compound  space group  lab value  functional  remark  result
Ca3Ni3Ga intermetallic  Cmcm  -  r2SCAN  -  hyperbolic bandwidth 0.00 eV; interband ε2 averaged over 800–2500 nm 32
chalcopyrite ZnSiN2  -  -  r2SCAN  -  mean Zn Bader volume 10.1 Å³; mean Si Bader volume 3.2 Å³; mean N Bader volume 13.8 Å³
sodium chromium titanium telluride Na2Cr2TiTe6  C2/m  -  r2SCAN+rVV10  -  PDOS(EF) of chromium 3d orbitals per eV per atom of Cr 0.051; PDOS(EF) of titanium 3d orbitals per eV per atom of Ti 0.86; PDOS(EF) of tellurium 5s orbitals per eV per atom of Te 0.002; PDOS(EF) of tellurium 5p orbitals per eV per atom of Te 0.026
MnCuAu6 intermetallic  C2/m  -  r2SCAN  -  PDOS(EF) of manganese 3d orbitals per eV per atom of Mn 0.28; PDOS(EF) of copper 3d orbitals per eV per atom of Cu 0.089; PDOS(EF) of gold 5d orbitals per eV per atom of Au 0.093
RbHSeO4  P212121  -  r2SCAN  -  mean Rb Bader volume 26.6 Å³; mean H Bader volume 1.3 Å³; mean Se Bader volume 8.8 Å³; mean O Bader volume 18.1 Å³
Y2Ag2Al3 intermetallic  Cmcm  -  r2SCAN  -  mean Y Bader volume 17.3 Å³; mean Ag Bader volume 25.9 Å³; mean Al Bader volume 20.7 Å³
FePd12Cu3 intermetallic  P4/mmm  -  r2SCAN  -  volume per atom 14.2 Å³ per atom
scandium bismuth telluride Sc10Bi3Te3  P-62m  -  r2SCAN  -  magnetization M 0.00 μB per atom
Eu2AgSi3  Fddd  -  r2SCAN  -  magnetization M 2.34 μB per atom
Hf4SbAsP2  P-6m2  -  r2SCAN  -  mean Hf Bader volume 14.0 Å³; mean Sb Bader volume 29.9 Å³; mean As Bader volume 25.6 Å³; mean P Bader volume 22.7 Å³
Ba5Au2O2  C2/m  -  r2SCAN+rVV10  -  reflection dip wavelength λ_dip 450 nm; reflectance at the dip 7 %
manganese palladium sulfide Mn3PdS6  R-3  -  r2SCAN  -  plasma frequency ωp 1.47 eV; root-mean-square Fermi velocity 2.62 ×10⁵ m/s; figure of merit ρ0λ 62.8 ×10⁻¹⁶ Ω m²; minimum plasma energy ħω_p 0.81 eV; maximum plasma frequency 1.71 eV; resistivity scaling figure of merit ρλ for the best axis 47.1 ×10⁻¹⁶ Ω m²
La4CoIn intermetallic  C2/m  -  r2SCAN  -  hyperbolic bandwidth 0.00 eV; interband ε2 averaged over 800–2500 nm 45
Sc4GeAs2Se  P2/m  -  r2SCAN  -  ρλ figure of merit along the worst transport axis 62.8 ×10⁻¹⁶ Ω m²
Ni5Rh4Cu intermetallic  C2/m  -  r2SCAN  -  Cu-site Vzz -0.11 ×10²¹ V/m²; asymmetry parameter η of the Cu EFG tensor 0.98; magnitude of e²qQ/h at the Cu site 0.565 MHz; max. NQR freq. (Cu) 0.325 MHz
Sr3Zn2  P4/mbm  -  r2SCAN  metallic, and in good metals electrons carry most of the heat  bulk modulus divided by modulus of rigidity 2.78; longitudinal elastic wave velocity (vl) 2.98 km/s; transverse wave speed cT 1.47 km/s; average elastic wave velocity vm 1.65 km/s; TD 150 K; glass limit of κ_lat 0.31 W/(m K)
rock-salt BaS  Fm-3m  refractive index 2.155 (B1, rock salt, at 589 nm), electronic permittivity 4.5 (rock-salt)  r2SCAN+rVV10 shifted to the HSE06 gap  -  zero-frequency electronic refractive index 2.10; high-frequency dielectric constant 4.40; refractive index at 589 nm 2.19; constringence 14; photon energy hν at the 1 per micron onset of direct absorption 3.25 eV; calculated blueshift of the absorption onset from the bandgap 0.13 eV
C10H22PPt  P-1  -  r2SCAN+rVV10  -  Pt 5d orbital occupancy per atom 8.8; occupied Pt 5d band center relative to the valence band maximum -1.85 eV; C 2p orbital occupancy per atom 3.3; occupied C 2p band center relative to the valence band maximum -4.98 eV; P 3p orbital occupancy per atom 3.2; occupied P 3p band center relative to the valence band maximum -3.17 eV
LiNbO3-type MnSnO3  -  -  r2SCAN+U  -  ab-plane hole mass 4.5 m_0; hole mass parallel to the c-axis 3.5 m_0
ZrCoRhSn  F-43m  -  r2SCAN  -  density of states at the Fermi level 0.16 per eV per atom
Mg2FeGa3 intermetallic  Cmcm  -  r2SCAN  -  magnetization M 0.34 μB per atom
TiMnIrSn intermetallic  F-43m  -  r2SCAN  -  magnetization M 0.00 μB per atom
Fr2PdO2  Immm  -  r2SCAN  -  hull distance 113 meV/atom; ρ 8.92 g/cm^3; DFT+SOC formation energy -0.917 eV atom⁻¹
Ca4Ag3Ga intermetallic  P4/mmm  -  r2SCAN  -  reflectance at a wavelength of 450 nm 46 %; reflectance at a wavelength of 550 nm 59 %; reflectance at a wavelength of 633 nm 69 %; reflectance at a wavelength of 650 nm 69 %